Computed values

Compound & Case & Method & Remark & Result \\
\hline
GeSe glass & reaction Ge-Se + CH3OH → Ge-OCH3 + H-Se of one molecule with one Ge-Se bond, one typical site, bond length 2.4 Å, attacked Ge bound to 2 Se and 2 Ge, leaving Se bound to 2 Ge with a bond angle of 96° & transition-state theory on r2SCAN+rVV10 & not checked against measurements; a learned potential made the glass; no tunnelling or back reaction & log10 of the prefactor in s⁻¹ (including the zero-point term, 25 °C) 14.9; log10 of the rate constant in s⁻¹ (once the molecule is beside the bond, 400 °C) -9.5; log10 of the rate per bond in s⁻¹ (in equilibrium with the gas at 1 bar, 400 °C) -13.0; log10 of the prefactor in s⁻¹ (including the zero-point term, 400 °C) 13.6; log10 of the rate constant in s⁻¹ (once the molecule is beside the bond, 900 °C) -0.1; log10 of the rate per bond in s⁻¹ (in equilibrium with the gas at 1 bar, 900 °C) -5.4 \\
InGaZnO₄ glass & reaction Zn-O + H2S → Zn-SH + H-O of one molecule with one Zn-O bond, representative site with a 1.92 Å Zn–O bond, target Zn bound to 4 O, leaving O bound to 1 Ga, 1 Zn and 1 In inclined at 110° and 113° to the bond & transition-state theory on r2SCAN+rVV10 & not checked against measurements; a learned potential made the glass; other bonds change too; no tunnelling or back reaction & log10 of the prefactor in s⁻¹ (including the zero-point term, 25 °C) 14.0; log10 of the prefactor in s⁻¹ (including the zero-point term, 400 °C) 13.4; log10 of the prefactor in s⁻¹ (including the zero-point term, 900 °C) 13.3 \\
Al₂SiO₅ glass & reaction Si-O + H2 → Si-H + H-O of one molecule with one Si-O bond, single site picked for low TS energy, d(Si–O) = 1.57 Å, attacked Si coordination 4 O, leaving O coordination 1 Si + 1 Al, ∠Si–O–Al = 121° & transition-state theory on r2SCAN+rVV10 & not checked against measurements; a learned potential made the glass; other bonds change too; the attacked bond doesn't fully break; no tunnelling or back reaction & log10 of the prefactor in s⁻¹ (including the zero-point term, 25 °C) 12.4; log10 of the prefactor in s⁻¹ (including the zero-point term, 400 °C) 12.2; log10 of the prefactor in s⁻¹ (including the zero-point term, 900 °C) 12.1 \\
a-SiC:H (42 at.% H, Si₄₀C₄₄H₆₀) & reaction Si-H + HBr → Si-Br + H2 of one molecule with one Si-H bond, a single 1.49 Å bond taken as typical, Si under attack has 2 Si–H and 2 Si–C bonds, leaving H is bonded to 1 Si & transition-state theory on r2SCAN+rVV10 & not checked against measurements; the glass is a bond-switching model; no tunnelling or back reaction & log10 of the prefactor in s⁻¹ (including the zero-point term, 25 °C) 13.0; log10 of the rate constant in s⁻¹ (once the molecule is beside the bond, 400 °C) 4.5; log10 of the rate per bond in s⁻¹ (in equilibrium with the gas at 1 bar, 400 °C) -6.1; log10 of the prefactor in s⁻¹ (including the zero-point term, 400 °C) 12.9; log10 of the rate constant in s⁻¹ (once the molecule is beside the bond, 900 °C) 8.1; log10 of the rate per bond in s⁻¹ (in equilibrium with the gas at 1 bar, 900 °C) -0.9 \\
As₂Se₃ glass & reaction Se-Se + HF → Se-F + H-Se of one molecule with one Se-Se bond, scissile homonuclear Se–Se bond of 2.35 Å, picked for low TS energy, attacked Se bound to 1 Se and 1 As, leaving Se bound to 1 Se and 1 As at an angle of 92° to the bond & transition-state theory on r2SCAN+rVV10 & not checked against measurements; a learned potential made the glass; other bonds change too; the highest of 2 saddles; the attacked bond doesn't fully break; a higher saddle may lie on the way; no tunnelling or back reaction & log10 of the prefactor in s⁻¹ (including the zero-point term, 25 °C) 13.5; log10 of the rate constant in s⁻¹ (once the molecule is beside the bond, 400 °C) -1.4; log10 of the rate per bond in s⁻¹ (in equilibrium with the gas at 1 bar, 400 °C) -4.8; log10 of the prefactor in s⁻¹ (including the zero-point term, 400 °C) 12.9; log10 of the rate constant in s⁻¹ (once the molecule is beside the bond, 900 °C) 4.5; log10 of the rate per bond in s⁻¹ (in equilibrium with the gas at 1 bar, 900 °C) -0.1 \\
amorphous Ga2O3 & reaction Ga-O + NH3 → Ga-NH2 + H-O of one molecule with one Ga-O bond, at one 1.88 Å bond picked as typical, with the attacked Ga bonded to 4 O, and the leaving O to 3 Ga at angles of 123° and 136° to the bond & transition-state theory on r2SCAN+rVV10 & not checked against measurements; a learned potential made the glass; other bonds change too; includes the molecule's move from another atom, where it may react more easily; the attacked bond doesn't fully break; no tunnelling or back reaction & log10 of the prefactor in s⁻¹ (including the zero-point term, 25 °C) 15.5; log10 of the prefactor in s⁻¹ (including the zero-point term, 400 °C) 14.3; log10 of the prefactor in s⁻¹ (including the zero-point term, 900 °C) 13.9 \\
GeSe₂ glass & reaction Ge-Se + H2 → Ge-H + H-Se of one molecule with one Ge-Se bond, attack on the Ge of an GeSe3 unit at one 2.53 Å bond chosen for a low saddle point, leaving Se shared by 2 Ge with a bridging angle of 89° & transition-state theory on r2SCAN+rVV10 & not checked against measurements; a learned potential made the glass; no tunnelling or back reaction & log10 of the prefactor in s⁻¹ (including the zero-point term, 25 °C) 12.4; log10 of the prefactor in s⁻¹ (including the zero-point term, 400 °C) 12.2; log10 of the prefactor in s⁻¹ (including the zero-point term, 900 °C) 12.1 \\
Si₃₀B₈O₇₂ glass (a borosilicate with cation ratio B:Si = 4:15) & reaction Si-O + HCl → Si-Cl + H-O of one molecule with one Si-O bond, single site chosen for a low-energy product: bond length 1.63 Å, Si under attack bound to 4 O, departing O bound to 1 B and 1 Si with a bond angle of 137° & transition-state theory on r2SCAN+rVV10 & not checked against measurements; the glass is a bond-switching model; rough, as the saddle's unstable mode wasn't resolved; no tunnelling or back reaction & log10 of the prefactor in s⁻¹ (including the zero-point term, 900 °C) 12.3 \\
organosilicate glass (SiCOH) with one methyl group to each Si (modelled as Si22C22O33H66) & reaction Si-CH3 + H2S → Si-SH + CH4 of one molecule with one Si-CH3 bond, at one 1.85 Å bond picked as typical, with the attacked Si bonded to 3 O and 1 C, and the leaving C to 3 H and 1 Si at angles of 110°, 111° and 112° to the bond & transition-state theory on r2SCAN+rVV10 & not checked against measurements; the glass is a bond-switching model; no tunnelling or back reaction & log10 of the prefactor in s⁻¹ (including the zero-point term, 900 °C) 12.0 \\
organosilicate glass (SiCOH) with one methyl group to three Si (modelled as Si30C10O55H30) & reaction Si-O + H2S → Si-SH + H-O of one molecule with one Si-O bond, at one 1.63 Å bond picked for a low transition state, with the attacked Si bonded to 4 O, and the leaving O to 2 Si at an angle of 126° to the bond & transition-state theory on r2SCAN+rVV10 & not checked against measurements; the glass is a bond-switching model; no tunnelling or back reaction & log10 of the prefactor in s⁻¹ (including the zero-point term, 900 °C) 11.0 \\
BPSG (Si₂₈B₆P₄O₇₅ model, Si:B:P = 14:3:2) & reaction P-O + HCl → P-Cl + H-O of one molecule with one P-O bond, single site picked for low TS energy, d(P–O) = 1.57 Å, attacked P coordination 4 O, leaving O coordination 1 P + 1 Si, ∠P–O–Si = 151° & transition-state theory on r2SCAN+rVV10 & not checked against measurements; the glass is a bond-switching model; other bonds change too; the highest of 3 saddles; no tunnelling or back reaction & log10 of the prefactor in s⁻¹ (including the zero-point term, 25 °C) 11.7; log10 of the prefactor in s⁻¹ (including the zero-point term, 400 °C) 12.0; log10 of the prefactor in s⁻¹ (including the zero-point term, 900 °C) 12.1 \\
TiSi₂O₆ glass & reaction Ti-O + NH3 → Ti-NH2 + H-O of one molecule with one Ti-O bond, for cleavage of one 2.18 Å bond chosen for its low final-state energy, with attack on Ti bound to 6 O and the leaving O bridging 3 Ti at 92° and 98° to the cleaved bond & transition-state theory on r2SCAN+rVV10 & not checked against measurements; a learned potential made the glass; other bonds change too; includes the molecule's move from another atom, where it may react more easily; no tunnelling or back reaction & log10 of the prefactor in s⁻¹ (including the zero-point term, 25 °C) 14.9; log10 of the prefactor in s⁻¹ (including the zero-point term, 400 °C) 13.6; log10 of the prefactor in s⁻¹ (including the zero-point term, 900 °C) 13.2 \\
amorphous HfSiO4 & reaction Si-O + CH3OH → Si-OCH3 + H-O of one molecule with one Si-O bond, at one 1.6 Å bond picked for a low transition state, with the attacked Si bonded to 4 O, and the leaving O to 1 Si and 1 Hf at an angle of 151° to the bond & transition-state theory on r2SCAN+rVV10 & not checked against measurements; a learned potential made the glass; other bonds change too; includes the molecule's move from another atom, where it may react more easily; the attacked bond doesn't fully break; no tunnelling or back reaction & log10 of the prefactor in s⁻¹ (including the zero-point term, 25 °C) 14.8; log10 of the prefactor in s⁻¹ (including the zero-point term, 400 °C) 13.7; log10 of the prefactor in s⁻¹ (including the zero-point term, 900 °C) 13.4 \\
hydrogenated amorphous silicon carbonitride (a-SiCN:H, 21 at.% H, Si₄₆N₃₂C₂₆H₂₈ cell) & reaction Si-H + H2 → Si-H + H2 of one molecule with one Si-H bond, single typical site, bond length 1.49 Å, target Si coordination: 1 H, 1 N, 2 C, leaving H coordination: 1 Si & transition-state theory on r2SCAN+rVV10 & not checked against measurements; the glass is a bond-switching model; other bonds change too; no tunnelling or back reaction & log10 of the prefactor in s⁻¹ (including the zero-point term, 25 °C) 12.4; log10 of the prefactor in s⁻¹ (including the zero-point term, 400 °C) 12.0; log10 of the prefactor in s⁻¹ (including the zero-point term, 900 °C) 11.8 \\
Ta₂O₅ glass & reaction Ta-O + HBr → Ta-Br + H-O of one molecule with one Ta-O bond, attack on the Ta of an TaO5 unit at one 2.01 Å bond chosen for a low saddle point, leaving O shared by 3 Ta at 100° and 141° to that bond & transition-state theory on r2SCAN+rVV10 & not checked against measurements; a learned potential made the glass; the attacked bond doesn't fully break; no tunnelling or back reaction & log10 of the prefactor in s⁻¹ (including the zero-point term, 25 °C) 13.4; log10 of the prefactor in s⁻¹ (including the zero-point term, 400 °C) 13.0; log10 of the prefactor in s⁻¹ (including the zero-point term, 900 °C) 12.9 \\
amorphous SiBCN containing 8 atomic percent hydrogen (modeled as Si₂₈B₂₄N₅₄C₈H₁₀) & reaction Si-N + CH3OH → Si-OCH3 + H-N of one molecule with one Si-N bond, at one 1.77 Å bond picked for a low transition state, with the attacked Si bonded to 3 N and 1 C, and the leaving N to 1 H, 1 B and 1 Si at angles of 108° and 146° to the bond & transition-state theory on r2SCAN+rVV10 & not checked against measurements; the glass is a bond-switching model; other bonds change too; no tunnelling or back reaction & log10 of the prefactor in s⁻¹ (including the zero-point term, 25 °C) 12.9; log10 of the prefactor in s⁻¹ (including the zero-point term, 400 °C) 13.0; log10 of the prefactor in s⁻¹ (including the zero-point term, 900 °C) 13.0 \\
low-density amorphous SiO₂ & reaction Si-O + NH3 → Si-NH2 + H-O of one molecule with one Si-O bond, at a typical Si–O–Si linkage of 127°, breaking bond 1.63 Å, target Si bonded to 4 O, leaving O to 2 Si & transition-state theory on r2SCAN+rVV10 & not checked against measurements; the glass is a bond-switching model; other bonds change too; includes the molecule's move from another atom, where it may react more easily; no tunnelling or back reaction & log10 of the prefactor in s⁻¹ (including the zero-point term, 25 °C) 14.6; log10 of the rate constant in s⁻¹ (once the molecule is beside the bond, 400 °C) -4.9; log10 of the prefactor in s⁻¹ (including the zero-point term, 400 °C) 13.5; log10 of the rate constant in s⁻¹ (once the molecule is beside the bond, 900 °C) 2.6; log10 of the prefactor in s⁻¹ (including the zero-point term, 900 °C) 13.2 \\